Simulation summary

When RbKBaSrI6 [R3] is calculated with MACE-MPA-0 (machine-learned potential), the formation energy is -1.80 eV per atom.
We ran PET-MAD-S 1.6 (machine-learned potential) on CaZrH₆ [Fm-3m] and found that its formation energy is 0.02 eV per atom.
When YHfTaO₆ [P4₂nm] is calculated with MACE-MPA-0+D3(BJ) (machine-learned potential), the formation energy is -3.51 eV per atom.
We ran optB88-vdW on Ba₂CaSnSe₃S [Pm] and found that its formation energy is -1.76 eV per atom.
When BaTiO₃ [P2₁/m] is calculated with SCAN (remark: doubtful: it includes the strain energy of another functional's geometry), the formation energy is -3.40 eV per atom. In the lab, BaTiO3 (P4mm) shows a formation enthalpy of -1659.8 kJ/mol (298 K).
When Sc₂Te [P4/nmm] is calculated with DFT-PBEsol, the formation energy is -0.74 eV per atom.
When Zr₂V₂CN₃ [Cmmm] is calculated with DFT-HSE06, the formation energy is -1.21 eV per atom.
We ran DFT-HSE06 on Mo₃Ag [Cmmm] (remark: doubtful: it includes the strain energy of another functional's geometry) and found that its formation energy is 0.30 eV per atom.
We ran AM05 on LaCoIn5 [P4/mmm] and found that its formation energy is -0.32 eV per atom.
When BaSrAl₄ [Imm2] is calculated with DFT (LDA) (remark: doubtful: it includes the strain energy of another functional's geometry), the formation energy is -0.29 eV per atom.
We ran DFT-PBEsol on KN₃ [P4/mmm] and found that its formation energy is -0.20 eV per atom. Measurements on KN3 (I4/mcm) find a formation enthalpy of -0.33 kcal/mol.
We ran r²SCAN+rVV10 on CaPb₂F₆ [Immm] and found that its formation energy is -3.14 eV per atom.
We ran PET-OMat-S (machine-learned potential) on AgCu₂GaS₄ [I-42m] and found that its formation energy is -0.33 eV per atom.
When AgCuAl [I4mm] is calculated with DFT-r2SCAN (remark: doubtful: it relaxed to a cell whose proportions differ from the given one's by over 8%), the formation energy is -0.09 eV per atom.
We ran DFT-PBEsol on SrCaO2 [Pnma] and found that its formation energy is -2.82 eV per atom.
When Ru₂IrNi₂Al₅ [P4mm] is calculated with rVV10 (remark: doubtful: it includes the strain energy of another functional's geometry), the formation energy is -0.70 eV per atom.
When NaK₃TiS₄ [P-43m] is calculated with PET-MAD-S 1.6 (machine-learned potential), the formation energy is -1.27 eV per atom.
When Ba2Ga2Al2Se3S5 [P1] is calculated with DFT-r2SCAN, the formation energy is -1.51 eV per atom.
When Sc4Cu3 [R-3m] is calculated with DFT-PBEsol, the formation energy is -0.13 eV per atom.
When alpha-RbN₃ is calculated with r²SCAN+D3(BJ)-ATM, the formation energy is -0.23 eV per atom. Experiment gives RbN3 (I4/mcm) a formation enthalpy of -0.29 kJ/mol.
When Ta₃W₂ [I4/mmm] is calculated with DFT-r2SCAN, the formation energy is -0.08 eV per atom.
We ran DFT-r2SCAN on CdMnTe₂ [Pmm2] (remark: not the ground state) and found that its formation energy is -0.57 eV per atom.
When RbCsNa₂SeS [Imm2] is calculated with r²SCAN+SOC, the formation energy is -1.30 eV per atom.
We ran DFT-PBEsol on Hg₄MgS₄Se [R3m] and found that its formation energy is -0.41 eV per atom.